1. silicon monotelluride (Cmc2₁): r2SCAN+D3(BJ) lattice constant a 3.840 Å, lattice constant b 14.68 Å, lattice constant c 4.062 Å
2. Cs₃RbCu₂As₂ (Pm), K at the Rb position, 1 of 4 replaced: MACE-MPA-0 (machine-learned potential) substitution energy 0.0 eV
3. GeAs₂Te₄ (R3̄m), Bi at the As position, x_Bi = 25%: HSE06 theoretical widest gap near the Fermi level 0.531 eV, theoretical gap between filled and empty levels 0.531 eV
4. LaRu₄B₄ (P4₂/n), Ca at the La position, 1 of 4 replaced: HSE06 density of states within about 0.4 eV of the Fermi level 0.418 states/eV per atom
5. BaYCuSe₃ (P2₁/m): HSE06 volume 27 Å³/atom
6. Cu₂P(111) surface (Fm3̄m), 9.4 Å thick film: MACE-MPA-0 (machine-learned potential) surface energy 0.6 J/m2
7. Mg₃Cd₂HgS₆ (Cm), Au at the Cd position (site 2 of 2), 1 of 6 replaced: r2SCAN lattice constant a 13.56 Å, lattice constant b 4.109 Å, lattice constant c 11.30 Å, mean distance from the doped site to its 4 nearest neighbours 2.522 Å, change in volume per atom -0.798 %
8. Ti₂CGe MAX phase: LDA density of states within about 0.4 eV of the Fermi level 0.425 states/eV per atom
9. A-type gadolinium oxide, Ru at the Gd position, 1 of 12 replaced: PBEsol lattice constant a 3.659 Å, lattice constant c 5.857 Å, mean distance from the doped site to its 7 nearest neighbours 2.306 Å, change in volume per atom -1.934 %
10. Zr₅NiSb₃ (P6₃/mcm), Ta at the Zr position (8-fold site), 1 of 20 replaced: PBEsol density of states within about 0.4 eV of the Fermi level 0.645 states/eV per atom
11. AuCu2Zn (Pmm2), (110) surface, 4.3 Å film: PBEsol surface energy 1.2 J/m2
12. SrRu4Sb12 (Im-3), In substituting for Sb, 1 in 24: BEEF-vdW (remark: doubtful: it includes the strain energy of another functional's geometry) substitution energy 0.9 eV